DFT results

Ta_La in A-lanthanum oxide was studied in DFT-HSE06 (remark: further charges may be stable), where its (−3/−4) CTL above the VBM equals 4.88 eV and its (−3/−4) CTL below the CBM equals 0.40 eV.
V_O in Hf₃CeO₈ (space group P-1) (Wyckoff 2i, x = 0.07, y = 0.98, z = 0.62, growth conditions giving the defect its lowest formation energy) was studied in r²SCAN with HSE06 band edges (remark: further charges may be stable), where its formation energy with the Fermi level at midgap equals -0.86 eV.
Within DFT-r2SCAN, a (110)-oriented surface of CuBi₃O₆ (space group P2/m) (outermost layer O, subsurface O and BiO) is found to have an energy of occupied surface states above the valence band maximum of 0.30 eV and a direction-averaged surface stress (tensile positive) of 0.0 N/m.
Si_Ga in Ga₂CuAsSe₂ (space group I-4m2) was studied in r²SCAN with HSE06 band edges, where its (+1/0) CTL above the VBM equals 0.88 eV and its donor ionization energy (+1/0) equals 0.01 eV.